zinc orthoborate in Pnnm by r²SCAN+U, scaled to measurement => photoluminescence (PL) emission energy of divalent manganese from r2SCAN with a Hubbard U correction 1.81 eV
KMo2O4 in P-1 by HSE => calculated minimum vertical gap between the valence and conduction bands 1.55 eV
MoOsC in P63mc by r²SCAN => formation enthalpy 0.09 eV/atom
aluminum monotelluride in P63/mmc by HSE06+D3 => calculated band gap 1.12 eV
Ni13Pd4PtIn6N4 in Pmm2 by r²SCAN => volume 12.5 Å3/atom
Li3BiNi2O6 in Fddd by r²SCAN+U => density 6.27 g/cm3, formation energy ΔEcp relative to the most competing phases -21 meV per atom
NaCuHgHfO4 in P-1 by HSE => formation enthalpy -1.78 eV/atom
Mn8Sn5 in Pnma by r²SCAN => compression modulus 64 GPa
CsNi2Te3 in R-3m, compare: mixture by LDA against the same mixture relaxed again => energy above the competing phase assemblage in the local-density approximation 58 meV per atom
HgTi15O32 in C2/m, no spin by r²SCANh => calculated band gap 1.42 eV
La3CAs in Pnma, (001) surface by r²SCAN => workfunction 2.63 eV
BaLa2GeS2 in P-3m1, (01-13) slab by r²SCAN => workfunction 2.38 eV
Li3CuMgBeAl4Se2S8 in P1, neutral aluminum monovacancy (V_Al), Al-rich by r²SCAN => formation energy 4.19 eV
LaBiMnO6 in P-31c by HSE => calculated minimum vertical gap between the valence and conduction bands 3.68 eV
Li8TaO6 in P-1 by r²SCAN => magnetic moment 0.00 μB per atom
Sc6Nb3C8 in P1 by r²SCAN => density 4.88 g/cm3, formation energy ΔEcp relative to the most competing phases 32 meV per atom, E_coh 6.83 eV/atom, DOS at EF 0.16 per eV per atom
CoPdPt in P3m1, (0001) slab, slab: large by r²SCAN => r2SCAN-calculated oxygen adsorption energy ΔE_O 1.96 eV
AuAlF8 in P21 by r²SCAN+rVV10 => volume 12.4 Å3/atom
Li15CuNi4(PO4)8 in P1 by r²SCAN+U => compression modulus 61 GPa
cubic quadruple perovskite CaMn7O12, neutral oxygen monovacancy (V_O), O-rich by r²SCAN => formation energy 3.87 eV
SrTh13RuS13 in P4/mmm by r²SCAN => compression modulus 113 GPa
AgMg2InO4 in P-3m1 by r²SCAN => formation enthalpy -2.07 eV/atom
PdZrTe in P4/nmm, (001) slab by GGA-PBEsol => workfunction 4.66 eV
Gd2MgB4O10 in P21/c by r²SCAN+U ΔSCF, scaled to measurement => estimated lowest 4f→5d absorption energy of Ce³⁺ 3.27 eV